Cr2Ge2O7 [C2/m] by r2SCAN+U → B0 175 GPa
Au2Zn2Sb [I4/mmm] by r²SCAN → unscreened free-electron (Drude) plasma energy 6.81 eV, smallest principal Drude plasma energy ħω_p 4.78 eV, energy of the lowest plasmon mode 12.13 eV, −ε′/ε″ (633 nm) 0.48, solar absorptance at zero transmittance 28 %, luminous transmittance of a 10 nm thick film 18 %